According to r2SCAN, NbTi<sub>2</sub>C<sub>2</sub>N [P3m1, #156] (on the lattice of HfTi2C2N) has a calculated band gap of 0.00 eV.

At the HSE06 level, ordered Zn<sub>0.5</sub>Hg<sub>0.5</sub>SnP<sub>1.5</sub>Sb<sub>0.5</sub> [P1, #1] shows a calculated band gap of 0.60 eV.

According to HSE06, PdSn [P6<sub>3</sub>/mmc, #194] (on the lattice of AuSn) has a calculated band gap of 0.00 eV. Experiment gives unstrained PdSn (B31, Pnma) a band gap of 0 eV (a metal, no gap).

At the r2SCAN level, SrInGaSe<sub>4</sub> [I222, #23] shows a calculated band gap of 2.40 eV.

At the GW (G₀W₀@HSE06) level, ZrTiGeS<sub>6</sub> [P3m1, #156] shows a calculated band gap of 1.16 eV.

At the mTASK level, Te<sub>2</sub>Se [R3m, #160] (+1.2% biaxial strain in the (0001) plane) shows a calculated band gap of 0.82 eV.

At the HSE06 level, ordered Ba<sub>1.5</sub>Sr<sub>0.5</sub>HfSe<sub>2</sub>S<sub>2</sub> [P1, #1] shows a calculated band gap of 3.53 eV.

According to optPBE-vdW, Hf<sub>2</sub>V<sub>3</sub>Co [R-3m, #166] has a calculated band gap of 0.00 eV.

According to HSE06, ordered Mg<sub>0.2</sub>Cd<sub>0.8</sub>O [I4/m, #87] has a calculated band gap of 1.33 eV.

At the r2SCAN level, Cu3Au-type Pt<sub>3</sub>Cd (on the lattice of Pt3In) shows a calculated band gap of 0.00 eV.

According to HSE12s, CaMgLi [I4mm, #107] has a calculated band gap of 0.00 eV.

At the HSE03 level, BaAuInGe2 [I-4m2] (on the lattice of BaAuAgGe2) shows a calculated band gap of 0.00 eV.

According to HSE06, La<sub>8</sub>AgAuAl<sub>2</sub> [I4/mmm, #139] (+3% shear strain between [100] and [001]) has a calculated band gap of 0.00 eV.

At the TPSS level, Fr<sub>2</sub>MoOI<sub>5</sub> [I4mm, #107] (remark: not the ground state) shows a calculated band gap of 0.68 eV.

According to MS1, ordered Sc<sub>0.8</sub>Al<sub>0.2</sub>N [I4/m, #87] has a calculated band gap of 0.76 eV.

According to HSE06, Li<sub>3</sub>BrICl [Cc, #9] (+0.75% biaxial strain in the (100) plane) has a calculated band gap of 5.47 eV.

At the LDA level, AgInGa<sub>4</sub>S<sub>4</sub>Se<sub>4</sub> [P-42m, #111] (+2.25% shear strain between [110] and [001]) shows a calculated band gap of 0.28 eV.

According to PBEsol, CuBiOTe [P4/nmm, #129] (+1.5% uniaxial strain along [100]) has a calculated band gap of 0.00 eV. In the lab, unstrained CuBiOTe (P4/nmm) shows a band gap of 0.4 eV (approximate value).

According to PBEsol, NaCl-type barium oxide has a calculated band gap of 1.83 eV. As measured, it has a band gap of 4.0 eV (rocksalt).

According to HSE06, RbCrTe2 [R3m] has a calculated band gap of 0.76 eV.

According to HSE06, Sr2Ge [Fm-3m] has a calculated band gap of 0.78 eV.

At the r2SCAN+rVV10 level, ordered ZnS<sub>0.4</sub>Se<sub>0.4</sub>Te<sub>0.2</sub> [Imm2, #44] shows a calculated band gap of 1.62 eV.

At the HSE06+D3(BJ) level, W<sub>2</sub>MoS<sub>4</sub>Se<sub>2</sub> [P-6m2, #187] shows a calculated band gap of 1.36 eV.

At the PBEsol+D3(BJ) level, Al<sub>3</sub>PAs<sub>2</sub> [Imm2, #44] (at 8 GPa) shows a calculated band gap of 1.15 eV.